Computed values

formula  space group  system  method  remark  result
germanium  No. 194  hexagonal-diamond structure, in tension along [10-10], other stresses relaxed  RPBE  -  true tensile stress at 15% strain 10.5 GPa; true tensile stress at 17.5% strain 11.1 GPa; true tensile stress at 20% strain 11.3 GPa; true tensile stress at 22.5% strain 11.2 GPa; true tensile stress at 25% strain 10.7 GPa
Co  P63/mmc  in uniaxial strain normal to (11-20), lateral lattice held  r²SCAN  -  true tensile stress at 1.2% strain 3.80 GPa; true tensile stress at 2.1% strain 6.29 GPa; true tensile stress at 2.6% strain 7.34 GPa; true tensile stress at 3% strain 8.40 GPa; true tensile stress at 3.8% strain 9.82 GPa; true tensile stress at 4.5% strain 10.6 GPa
indium(III) phosphide  No. 216  periodically ordered alloy containing 1 Sb_P per 8 P lattice sites, cell formula In$_8$P$_7$Sb, SG F-43m, charge 0, tensile axis [111], other σ$_{ij}$ = 0  PBEsol  -  true tensile stress at 1% strain 0.97 GPa; true tensile stress at 2.5% strain 2.44 GPa; true tensile stress at 5% strain 4.80 GPa; true tensile stress at 7.5% strain 6.95 GPa; true tensile stress at 10% strain 8.84 GPa; true tensile stress at 12.5% strain 10.3 GPa
PtAl2  Fm-3m  fluorite-type structure, under a constant hydrostatic tension of 2 GPa, in tension along [111], other stresses relaxed, stress and strain counted from the hydrostatic state  r²SCAN  past the first instability in r2SCAN  true tensile stress at 17.5% strain 14.6 GPa; true tensile stress at 20% strain 15.3 GPa; true tensile stress at 22.5% strain 15.8 GPa; true tensile stress at 25% strain 16.4 GPa; true tensile stress at 27.5% strain 16.8 GPa; true tensile stress at 30% strain 16.8 GPa
niobium trialuminide  No. 139  D022 structure, uniaxial tension along [001] at a constant hydrostatic tension of 2 GPa, all other stress components relaxed, stress and strain measured from the hydrostatic state  RPBE  past the first instability in r2SCAN  true tensile stress at 17.5% strain 24.7 GPa; true tensile stress at 20% strain 25.6 GPa; true tensile stress at 22.5% strain 26.0 GPa; true tensile stress at 25% strain 25.9 GPa; true tensile stress at 27.5% strain 25.5 GPa; true tensile stress at 30% strain 24.8 GPa
BeO  P63mc  wurtzite structure, in tension along [2-1-10], other stresses relaxed  RPBE  past the first instability in r2SCAN  true tensile stress at 22.5% strain 39.6 GPa; true tensile stress at 25% strain 40.0 GPa; true tensile stress at 27.5% strain 39.8 GPa; true tensile stress at 30% strain 39.1 GPa
Mo  Im-3m  ordered alloy with Zr on 1 of 16 Mo sites, neutral Mo15Zr cell of symmetry Pm-3m, in tension along [100], other stresses relaxed  r²SCAN  -  true tensile stress at 12.5% strain 28.7 GPa; true tensile stress at 15% strain 28.3 GPa; true tensile stress at 17.5% strain 27.1 GPa
copper  No. 225  periodically ordered alloy containing 1 Pt_Cu per 16 Cu lattice sites, neutral Cu$_{15}$Pt cell with Im-3m symmetry, [110] tension, lateral contraction and shears free to relax  PBEsol  -  true tensile stress at 10% strain 5.11 GPa
titanium mononitride  No. 225  periodically ordered alloy containing 1 Ir_Ti per 8 Ti lattice sites, neutral Ti7IrN8 cell of symmetry Fm-3m, in tension along [100], other stresses relaxed  RPBE  -  true tensile stress at 10% strain 10.2 GPa; true tensile stress at 12.5% strain 13.6 GPa; true tensile stress at 15% strain 16.5 GPa; true tensile stress at 17.5% strain 18.5 GPa; true tensile stress at 20% strain 19.6 GPa; true tensile stress at 22.5% strain 19.8 GPa
vanadium aluminum carbide  No. 194  MAX phase, [2-1-10] uniaxial tension, transverse stresses relaxed  r²SCAN  run without spin, though a magnetic state lies lower at the highest stress  true tensile stress at 1% strain 3.03 GPa; true tensile stress at 2.5% strain 7.27 GPa; true tensile stress at 5% strain 13.6 GPa; true tensile stress at 7.5% strain 18.9 GPa; true tensile stress at 10% strain 23.4 GPa; true tensile stress at 12.5% strain 27.0 GPa
TaAl3  I4/mmm  D022 structure, in tension along [111], other stresses relaxed  PBEsol  past the first instability in r2SCAN  true tensile stress at 30% strain 20.9 GPa
ruthenium metal  No. 194  periodically ordered alloy containing 1 Pt_Ru per 16 Ru lattice sites, cell formula Ru$_{15}$Pt, SG P-6m2, charge 0, tensile axis [0001], other σ$_{ij}$ = 0  PBEsol  -  true tensile stress at 10% strain 40.7 GPa; true tensile stress at 12.5% strain 41.1 GPa; true tensile stress at 15% strain 40.5 GPa; true tensile stress at 17.5% strain 39.5 GPa